Within r2SCAN meta-GGA, Cu2CdSiS4 (I-42m) (at 600 K) is found to have a frequency below which heat is carried in 100 nm grains (50%) of 42 cm-1 and a frequency below which heat is carried in 100 nm grains (90%) of 75 cm-1.
Sr2PdSn2O8 (C2/m) (temp. 300 K) was studied in r2SCAN meta-GGA, where its frequency below which heat is carried in 100 nm grains (50%) equals 74 cm-1 and its frequency below which heat is carried in 100 nm grains (90%) equals 188 cm-1.
Within r2SCAN+rVV10, ordered BaTe0.8Se0.2 (Immm) (temp. 600 K) is found to have a frequency below which heat is carried in 100 nm grains (50%) of 48 cm-1 and a frequency below which heat is carried in 100 nm grains (90%) of 85 cm-1.
Within r2SCAN meta-GGA, CuInF6 (R-3) (temp. 600 K) is found to have a frequency below which heat is carried in 100 nm grains (50%) of 60 cm-1 and a frequency below which heat is carried in 100 nm grains (90%) of 172 cm-1.